DFT results

Crystal & Space group & Functional & Result \\
\hline
orthorhombic SnAlCu6 & Pmm2 & r²SCAN & shear elastic modulus 52.1 GPa; Young's modulus 139 GPa; Poisson's ratio 0.33; mass per unit volume 8.38 g cm⁻³; inverse volume compressibility 137 GPa; elastic anisotropy (universal index) 0.24 \\
orthorhombic AgYBaS3 & Cmcm & r2SCAN shifted to the HSE06 gap & refractive index at 589 nm for light polarized along a 2.56; b-axis refractive index at 589 nm 2.49; nc(589 nm) 2.54 \\
cubic FeNi2S4 & Fd-3m & r²SCAN & Ni 3d electron count per atom (filled states) 8.5; Ni 3d-band center vs. EF (occupied states) -2.53 eV; Fe 3d electron count per atom (filled states) 6.3; Fe 3d-band center vs. EF (occupied states) -3.42 eV; S 3p electron count per atom (filled states) 4.7; S 3p-band center vs. EF (occupied states) -3.75 eV \\
cubic Al2IrTi3N & Fd-3m & r²SCAN & mean Ti Bader volume 10.5 Å^3; mean Ir Bader volume 32.3 Å^3; mean Al Bader volume 9.2 Å^3; mean N Bader volume 12.1 Å^3 \\
monoclinic CuRa2Cl6 & P2_1/c & r2SCAN+U+rVV10 & EFG Vzz (Ra) 8.82 ×10²¹ V/m²; η of the EFG at Ra 0.95; EFG Vzz (Cu) -15.4 ×10²¹ V/m²; η of the EFG at Cu 0.09; abs(CQ) for Cu 81.9 MHz; highest pure quadrupole resonance frequency of copper 41.0 MHz \\
ZrTa2 & Fd-3m & r²SCAN & Zr 4d PDOS at EF (states/eV/Zr atom) 1.99; Ta 5d PDOS at EF (states/eV/Ta atom) 1.42 \\
rhombohedral Hg3YCs2F12 & R-3m & r²SCAN & interband contribution to ε2 at 3 eV 0.31; interband contribution to ε2 at 5 eV 0.36 \\
C23H24Cl2CoN5O2P & P1 & r2SCAN+rVV10 & depth of the other spin channel's band edge below the valence band maximum 0.49 eV; onset of opposite-spin states above the bottom of the conduction band 0.35 eV \\